First-principles data

InZnRhLa$_{2}$ in #11
functional: r2SCAN
mean Bader charge on lanthanum atoms: 1.32 e
mean Bader charge on rhodium atoms: -1.28 e
mean Bader charge on zinc atoms: -0.35 e
mean Bader charge on indium atoms: -1.01 e

Zn$_{2}$MgO$_{3}$ in #71
functional: r2SCAN
mean Bader charge on magnesium atoms: 1.75 e
mean Bader charge on zinc atoms: 1.32 e
mean Bader charge on oxygen atoms: -1.46 e

Mg2FeRh4Sn in P4/mmm
functional: r2SCAN
mean Bader charge on magnesium atoms: 1.60 e
mean Bader charge on iron atoms: 0.64 e
mean Bader charge on rhodium atoms: -1.09 e
mean Bader charge on tin atoms: 0.52 e

Pd$_{2}$YCaP$_{2}$ in #164
functional: r2SCAN
mean Bader charge on calcium atoms: 1.45 e
mean Bader charge on yttrium atoms: 1.86 e
mean Bader charge on palladium atoms: -0.65 e
mean Bader charge on phosphorus atoms: -1.00 e

Sn$_{4}$Mg in #14
functional: r2SCAN
mean Bader charge on magnesium atoms: 1.47 e
mean Bader charge on tin atoms: -0.37 e

Al$_{5}$Pt$_{2}$Sr in #71
functional: r2SCAN
mean Bader charge on strontium atoms: 1.39 e
mean Bader charge on platinum atoms: -4.25 e
mean Bader charge on aluminum atoms: 1.42 e

C10H9O3N2Cl·H2O in P1
functional: r2SCAN+rVV10
mean Bader charge on carbon atoms: 0.38 e
mean Bader charge on hydrogen atoms: 0.27 e
mean Bader charge on oxygen atoms: -1.24 e
mean Bader charge on nitrogen atoms: -0.79 e
mean Bader charge on chlorine atoms: -0.22 e

Fe$_{7}$P$_{4}$ in #187
functional: r2SCAN
mean Bader charge on iron atoms: 0.45 e
mean Bader charge on phosphorus atoms: -0.79 e